- Rb2Pb2S3 in I213, (100) surface: r2SCAN+rVV10 (remark: may be polar) surface energy 0.36 J/m2
- rhombohedral La₄Pd₃Sn₄ in R3, rhombohedral: PBEsol+DMFT at 600 K with a fixed double counting magnetic ions' share of the states at the poorer edge of the gap by DMFT, taken as 0 if there is no gap or a wide band sets it 0.00 %
- hexagonal BaZn(CO₃)F₂(112̄4) surface in P6₃/m, hexagonal: r2SCAN surface energy 0.61 J/m2
- WC-type ZrSe in P-6m2: r2SCAN volume 20.1 Å³/atom